Computed values

At the PBE0-D3(BJ) level, the gas-phase reaction SiHMe3 → SiMe3 + H shows a Si-H bond distance to the departing ligand in the reactant complex of 1.493 Å, a sum of Wiberg-Mayer bond orders to the leaving ligand of 0.92, a relaxed force constant of the breaking bond of 271 N/m, a Bader charge of the leaving ligand in the reactant of -0.69 e and an electronic dissociation energy to unrelaxed fragments of 391 kJ/mol.
At the PBE0-D3(BJ) level, the gas-phase reaction SiH3(NiPr2) → SiH2(NiPr2) + H shows a Si-H bond distance to the departing ligand in the reactant complex of 1.496 Å, a sum of Wiberg-Mayer bond orders to the leaving ligand of 0.89, a relaxed force constant of the breaking bond of 265 N/m, a Bader charge of the leaving ligand in the reactant of -0.69 e and an electronic dissociation energy to unrelaxed fragments of 369 kJ/mol.
At the PBE0-D3(BJ) level, the gas-phase reaction SiH2(NEt2)2 → SiH(NEt2)2 + H shows a Si-H bond distance to the departing ligand in the reactant complex of 1.491 Å, a sum of Wiberg-Mayer bond orders to the leaving ligand of 0.89, a relaxed force constant of the breaking bond of 270 N/m, a Bader charge of the leaving ligand in the reactant of -0.69 e and an electronic dissociation energy to unrelaxed fragments of 389 kJ/mol.
At the PBE0-D3(BJ) level, the gas-phase reaction SiH3(NMe2) → SiH2(NMe2) + H shows a Si-H bond distance to the departing ligand in the reactant complex of 1.497 Å, a sum of Wiberg-Mayer bond orders to the leaving ligand of 0.89, a relaxed force constant of the breaking bond of 265 N/m, a Bader charge of the leaving ligand in the reactant of -0.69 e and an electronic dissociation energy to unrelaxed fragments of 370 kJ/mol.
According to PBE0-D3(BJ), the gas-phase reaction Si3H8 → SiH(SiH3)2 + H has a Si-H bond distance to the departing ligand in the reactant complex of 1.489 Å, a sum of Wiberg-Mayer bond orders to the leaving ligand of 0.97, a relaxed force constant of the breaking bond of 275 N/m and an electronic dissociation energy to unrelaxed fragments of 362 kJ/mol.